Q: What does a learned potential, Reuss's bound at 300 K, on a structure that the potential relaxed and DFT didn't give for cubic Al2CoPd in No. 225?
A: The Reuss bulk modulus at room temperature from a machine-learning interatomic potential is 157.8 GPa.